{"formula": "Hf3Co2In3", "sg": "No. 189", "xc": "r2SCAN meta-GGA", "average interband contribution to Im(ε) in the 800–2500 nm range": 30}
{"formula": "Y2Pt3GeSi4", "sg": "No. 115", "xc": "r2SCAN meta-GGA", "average interband contribution to Im(ε) in the 800–2500 nm range": 31}
{"formula": "Ta4BTe5", "sg": "No. 12", "xc": "r2SCAN meta-GGA", "average interband contribution to Im(ε) in the 800–2500 nm range": 17}
{"formula": "NbCuZnIn", "sg": "No. 47", "xc": "r2SCAN meta-GGA", "average interband contribution to Im(ε) in the 800–2500 nm range": 20}
{"formula": "Zr3ZnC", "sg": "No. 65", "xc": "r2SCAN meta-GGA", "average interband contribution to Im(ε) in the 800–2500 nm range": 30}
{"formula": "Ca7Mg", "sg": "No. 225", "xc": "r2SCAN meta-GGA", "average interband contribution to Im(ε) in the 800–2500 nm range": 18}
{"formula": "BaYAuSi3", "sg": "No. 69", "xc": "r2SCAN meta-GGA", "average interband contribution to Im(ε) in the 800–2500 nm range": 12}
{"formula": "Zr5CuSb3", "sg": "P63/mcm", "xc": "r2SCAN meta-GGA", "average interband contribution to Im(ε) in the 800–2500 nm range": 35}
{"formula": "Fe3Ir4", "sg": "I4/mmm", "xc": "r2SCAN meta-GGA", "average interband contribution to Im(ε) in the 800–2500 nm range": 74}
{"formula": "LaTiP2", "sg": "R-3m", "xc": "r2SCAN meta-GGA", "average interband contribution to Im(ε) in the 800–2500 nm range": 13}
{"formula": "Y2NiP2", "sg": "No. 194", "xc": "r2SCAN meta-GGA", "average interband contribution to Im(ε) in the 800–2500 nm range": 12}
{"formula": "MnCoGe", "sg": "No. 129", "xc": "r2SCAN meta-GGA", "average interband contribution to Im(ε) in the 800–2500 nm range": 29}
{"formula": "NiIr4", "sg": "R-3m", "xc": "r2SCAN meta-GGA", "average interband contribution to Im(ε) in the 800–2500 nm range": 75}
{"formula": "YMnCoP2", "sg": "I-4m2", "xc": "r2SCAN meta-GGA", "average interband contribution to Im(ε) in the 800–2500 nm range": 26}
{"formula": "Zr3TaSi2", "sg": "No. 42", "xc": "r2SCAN meta-GGA", "average interband contribution to Im(ε) in the 800–2500 nm range": 36}
{"formula": "InTa2Te4", "sg": "No. 44", "xc": "r2SCAN+rVV10", "average interband contribution to Im(ε) in the 800–2500 nm range": 4.0}